Calculated properties

r2SCAN meta-GGA gives Y8FeNi7Bi8 (#216) a bulk modulus of 85 GPa.

r2SCAN+U predicts that Co15Sn(CO3)16 (#148) has a bulk modulus of 126 GPa.